DFT results

## ScSe2 (P-1, #2)
DFT-LDA results
hole effective mass (harmonic mean over directions): 0.430 m₀

## PdIrSi2 (P21/m, #11), (010) facet, d_slab = 7.0 Å
r2SCAN meta-GGA results
density of states within about 0.2 eV of the Fermi energy: 0.426 states/eV per atom

## W2N3 (Cm, #8), W-site Sn (site 1 of 3), 1 of 12 replaced
HSE06 hybrid DFT results
remark: doubtful: the average over energy may be far from the value at the Fermi level itself, and can even change the other way
density of states within about 0.4 eV of the Fermi energy: 0.123 states/eV per atom

## Fe3V2Ge (P63/mmc, #194), neutral vanadium vacancy defect, 36-atom host supercell
DFT (PBEsol) results
remark: doubtful
density of states within about 0.4 eV of the Fermi energy: 1.090 states/eV per atom
spin polarization near E_F: 6.38 %
net spin magnetic moment per cell: 26.06 Bohr magnetons
maximum site-projected spin moment: 1.533 Bohr magnetons

## Sn3Pd4Mg2, film, in (001) orientation,, approximately 9 Å in thickness, {0001}-oriented in the parent hexagonal frame, gallium in place of the outermost tin
optB88-vdW results
calculated E_gap: 0.00 eV

## Zn5NbZr4 (P4/mmm, #123)
DFT (PBEsol) results
ΔH_f: -0.22 eV atom⁻¹

## NbVMn2 (P4/mmm)
r2SCAN meta-GGA results
density of states within about 0.2 eV of the Fermi energy: 0.319 states/eV per atom
Hill-averaged shear modulus G_H: 109.9 GPa
E_VRH: 286.2 GPa
C11: 470.1 GPa
C12: 116.7 GPa
C13: 129.3 GPa

## RbScTe2 (R-3m)
TASK results
hole effective mass (harmonic mean over directions): 0.363 m₀

## TaS2 (R-3m)
DFT-LDA results
density of states within about 0.4 eV of the Fermi energy: 0.433 states/eV per atom

## Sr2Pt3Sn (R-3m), K substituting for Sr, 1 in 8
r2SCAN meta-GGA results
ΔE_sub: 1.31 eV

## Ca2Pt3CuAl4 (P-4m2), neutral Pt vacancy (4-fold site), 30-atom cell, from the pure elements
r2SCAN+SOC results
remark: doubtful: it includes the strain energy of another functional's geometry
formation energy E_f: 2.40 eV

## SnSi3 (Imm2)
DFT (PBEsol) results
volume per atom: 23.2 Å³ per atom

## InPt3 (I4/mmm, #139)
BLYP results
density of states within about 0.2 eV of the Fermi energy: 0.849 states/eV per atom
⟨v_F⟩: 3.521 10⁵ m/s

## Hf2S (P63/mmc, #194), Hf-site Au, 1 of 16 replaced
r2SCAN meta-GGA results
lattice constant a: 3.372 Å
lattice parameter c: 11.82 Å
⟨d⟩ from the doped site to its 3 NNs: 2.792 Å
lattice volume change on a per-atom basis: 0.080 %

## Ag2Mg13 (P-1, #2), Ag-site In, 1 of 6 replaced
DFT (PBEsol) results
ΔE_sub: 0.21 eV

## PtCaBa (P4/nmm, #129)
r2SCAN meta-GGA results
lattice constant a: 4.812 Å
lattice parameter c: 8.115 Å
D_calc: 6.584 g/cm3
nearest-neighbor distance averaged over all atoms: 3.118 Å
separation of the closest pair of atoms: 2.995 Å

## AgGeTaO5 (C2/c)
r2SCAN meta-GGA results
calculated maximum gap around the Fermi energy: 2.704 eV
calculated HOMO-LUMO energy gap ΔE_HL: 2.704 eV

## Al4Ga3InAs8 (Pm, #6)
HSE06 hybrid DFT results
calculated maximum gap around the Fermi energy: 1.599 eV
calculated HOMO-LUMO energy gap ΔE_HL: 1.599 eV

## WTaS3Te (Cm, #8)
rVV10 results
ΔH_f: -0.76 eV atom⁻¹

## RbSbS2 (P-1, #2)
TM results
remark: doubtful: it includes the strain energy of another functional's geometry
ΔH_f: -0.83 eV atom⁻¹

## Sn4La10O3 (I4/mmm, #139), neutral La vacancy defect (site 3 of 4), 34 atoms per supercell, pure elements as reference
DFT (PBEsol) results
formation energy E_f: 2.66 eV

## Ni2W (P6/mmm, #191), neutral W vacancy defect, 36-atom host supercell
DFT (PBEsol) results
density of states within about 0.4 eV of the Fermi energy: 1.143 states/eV per atom

## RuAl8 (I4/mmm)
r2SCAN meta-GGA results
ΔH_f: -0.18 eV atom⁻¹

## ZnNb4Si (P4/mcc, #124), (101) facet, d_slab = 3.9 Å
HSE06 hybrid DFT results
electron work function: 4.08 eV